| compound | symmetry | system | theory | remark | result |
|---|---|---|---|---|---|
| gaseous Ti(SiCl3)Cl3 | - | name: trichloro(trichlorosilyl)titanium | ωB97X-D3(BJ) | - | Hirshfeld charge on Ti 0.35 e; Hirshfeld charge on the trichlorosilyl ligand -0.04 e; Hirshfeld charge of each terminal chlorine attached directly to the central titanium -0.10 e |
| amorphous SiO2 with a surface OH density of 4.1 nm⁻² | - | C atom (in a molecule with no bond to the surface; bonded to 3 H and N; one of 3 alike) of intact adsorbed NMe3, coverage 0.69 × 10¹⁴ cm⁻² | r2SCAN+rVV10 | one small patch, and a learned potential made the glass; the surface is metastable, as it has a lower form; at best metastable, as a reacted form is lower | length of the shortest carbon–hydrogen bond 1.09 Å; d_max(C–H) 1.10 Å; length of the C–N bond 1.47 Å; vertical position with respect to the top non-H surface atom prior to adsorption 1.8 Å |
| monoclinic hafnia | P2_1/c, monoclinic | vacancy–sulfur complex (VO–SO), O site (3 × Hf, 2.04–2.14 Å), q = +2 | r2SCAN meta-GGA | such values missed their lab check | initial-state O 1s core-level binding-energy shift relative to the perfect crystal (single atom 3.6 Å from the defect center, lower value of the 2 inequivalent sites at that distance) 0.54 eV; initial-state chemical shift of the oxygen 1s binding energy, referenced to the perfect lattice, for the atom with the higher value of 2 distinct kinds lying 3.6 Å from the centre of the defect 0.82 eV; initial-state O 1s core-level binding-energy shift relative to the perfect crystal (single atom 3.7 Å from the defect center, lower value of the 2 inequivalent sites at that distance) 0.53 eV; initial-state chemical shift of the oxygen 1s binding energy, referenced to the perfect lattice, for the atom with the higher value of 2 distinct kinds lying 3.7 Å from the centre of the defect 0.61 eV; initial-state chemical shift of the oxygen 1s binding energy for one atom 3.9 Å from the centre of the defect, referenced to the perfect lattice 0.63 eV; initial-state chemical shift of the oxygen 1s binding energy for one atom 4.0 Å from the centre of the defect, referenced to the perfect lattice 0.42 eV |
| cubic ruthenium aluminide | Pm-3m, cubic | sheared along [001] on (110) with all other stress components relaxed to a constant 2 GPa hydrostatic tension, stress and strain in excess of their hydrostatic values | r2SCAN meta-GGA | run without spin, though a magnetic state lies lower at the highest stress | strain perpendicular to the slip plane at a shear strain of 1.4% 0.0 %; strain perpendicular to the slip plane at a shear strain of 3.5% 0.2 %; strain perpendicular to the slip plane at a shear strain of 7% 0.7 %; strain perpendicular to the slip plane at a shear strain of 10.5% 1.5 %; strain perpendicular to the slip plane at a shear strain of 14% 2.5 %; strain perpendicular to the slip plane at a shear strain of 17.5% 3.7 % |
| gas-phase dissociation Fe(O2CH)⁺ → Fe + O2CH⁺ (rearranged) | - | - | ωB97M-V//ωB97X-D3(BJ) | not checked against measurements | fragmentation energy at 0 K 3.77 eV |
| NiSi2(111) slab with one W atom substituted at the Ni site 0.7 Å below its Si-terminated surface | - | - | rev-vdW-DF2 | this method missed its lab check on pure metals | reaction energy for substituting W for Ni, consuming solid W and forming ferromagnetic solid Ni 2.07 eV; ΔE_seg (this site minus the equivalent site at 3.8 Å depth) -0.29 eV |
| gas-phase dissociative ionization e⁻ + SiCl(OMe) → SiCl + OCH3⁺ (rearranged) + 2 e⁻ | - | - | r2SCAN-D4//ωB97X-D3(BJ) | not checked against measurements | thermochemical threshold at 0 K 11.99 eV |
| atomic N on the Ni/Si-terminated NiSi(111) surface | - | axes b < a < c, the most weakly bound atom of an adsorbed layer of 10.4 N atoms/nm² (8 per cell), with the others left on the surface, most stable site | rev-vdW-DF2 | - | largest N-induced displacement of a host atom (all N atoms in the cell combined) 1.05 Å; host-lattice strain energy per cell due to all N atoms 5.10 eV |